Computed values

With PBEsol, we obtain for rhombohedral RhCo4NiGa2 (R-3m) a calculated VBM–CBM gap of 0.00 eV.

Calculations on Ti6NiAl (Pm-3) (+1% biaxial strain in the (001) plane) with r2SCAN yield a calculated VBM–CBM gap of 0.00 eV.

Calculations on Cr4TlGa (P4/nmm) with r2SCAN+rVV10 (remark: doubtful) yield a calculated VBM–CBM gap of 0.00 eV.

Calculations on rhombohedral ordered Hg0.6Zn0.4S (R3m) ((11-20) biaxial strain, ε = +1%) with HSE06 yield a calculated VBM–CBM gap of 0.94 eV.

With LDA, we obtain for NiAu3In (I4mm) a calculated VBM–CBM gap of 0.00 eV.

With SG4, we obtain for monoclinic HfScCu2Si2 (P2_1/m) a calculated VBM–CBM gap of 0.00 eV.

Calculations on tetragonal ordered LaRuSn0.5Si0.5 (P4mm) with revTPSS yield a calculated VBM–CBM gap of 0.00 eV.

Calculations on Pt5Au (Cmmm) with BEEF-vdW yield a calculated VBM–CBM gap of 0.00 eV.

With HISS, we obtain for orthorhombic UCdO4 (Cmmm) (+2.4% axial strain along [001] at fixed cross-section) a calculated VBM–CBM gap of 4.67 eV.

Calculations on cubic IrCo7 (Fm-3m) with MS-B86bl yield a calculated VBM–CBM gap of 0.00 eV.

Calculations on orthorhombic PbSnS2 (Amm2) ((001) biaxial strain, ε = -1%) with evGW@r2SCAN yield a calculated VBM–CBM gap of 0.60 eV. As measured, unstrained PbSnS2 (Pnma) has an optical gap of 1.05 eV.

With HSE06, we obtain for HgPbSe2 (P-4m2) (on the lattice of HgPbS2) a calculated VBM–CBM gap of 0.62 eV.

With r2SCAN, we obtain for trigonal Cd3Zn3S2Se4 (P3m1) a calculated VBM–CBM gap of 1.26 eV.

With HLE17, we obtain for orthorhombic Al2Se3 (Pna2_1) a calculated VBM–CBM gap of 1.33 eV. In experiments on Al2Se3 (wurtzite, P63mc), the band gap is 3.1 eV (298 K).

With DD-r2SCANH, we obtain for Pb2InNbO6 (Fm-3m) a calculated VBM–CBM gap of 4.01 eV.

Calculations on tetragonal Ba2TiGeO6 (P4/mmm) (constrained to the Ba2ZrGeO6 lattice) with HSE06 yield a calculated VBM–CBM gap of 2.84 eV.

With PBEsol, we obtain for trigonal RbZnInCl6 (P312) (constrained to the CsZnInCl6 lattice) a calculated VBM–CBM gap of 3.63 eV.

Calculations on trigonal Se (P3_221) with HSE06 yield a calculated VBM–CBM gap of 1.03 eV. As measured, it has a band gap of 1.84 eV (gray, helical chains).

Calculations on trigonal LuHBrI (P-3m1) (P-3m1 ordering, 10% unlike pairs) with revPBE0 yield a calculated VBM–CBM gap of 4.98 eV.

With HSE06, we obtain for Na2BaBe2F8 (R-3m) (on the lattice of Na2SrBe2F8) a calculated VBM–CBM gap of 9.35 eV.

Calculations on Co2Ge (Pnma) (no spin) with HSE06 yield a calculated VBM–CBM gap of 0.00 eV. As measured, Co2Ge (hexagonal, P63/mmc) has a band gap of 0 eV (metallic, no gap).

Calculations on Li7Cu (C2/m) with HSE06 yield a calculated VBM–CBM gap of 0.00 eV.

With HSE06, we obtain for monoclinic ordered Ta1.5Nb0.5O5 (Cm) ((001) biaxial strain, ε = +1.6%) a calculated VBM–CBM gap of 3.21 eV.

With EV93, we obtain for rhombohedral Pd3AgCu2Au2 (R3m) (constrained to the Ni3AgCu2Au2 lattice) a calculated VBM–CBM gap of 0.00 eV.

With mBEEF, we obtain for monoclinic Mo3ReS6Te2 (Cm) (P = 6 GPa) a calculated VBM–CBM gap of 0.00 eV.

With rev-vdW-DF2, we obtain for I2Br (C2) (-0.5% uniaxial strain along [100]) a calculated VBM–CBM gap of 1.02 eV.

With GW (G0W0 from r2SCAN), we obtain for rhombohedral AgAu3In4O8 (R-3m) a calculated VBM–CBM gap of 1.44 eV.

With r2SCAN+D3(BJ), we obtain for trigonal ordered Ti0.25Zr0.75SSe (P3m1) a calculated VBM–CBM gap of 0.49 eV.

Calculations on monoclinic ordered Hg0.5Zn0.5S0.5Se0.5 (Cm) with HSE06 yield a calculated VBM–CBM gap of 1.15 eV.

Calculations on orthorhombic Si3N (Cmmm) (P = 3 GPa) with rev-vdW-DF2 yield a calculated VBM–CBM gap of 0.00 eV.

Calculations on trigonal TiMo2Si2C5 (P3m1) with r2SCAN yield a calculated VBM–CBM gap of 0.00 eV.

With SCAN, we obtain for VTi5C6 (C2/m) (+1.5% biaxial strain in the (100) plane) a calculated VBM–CBM gap of 0.00 eV.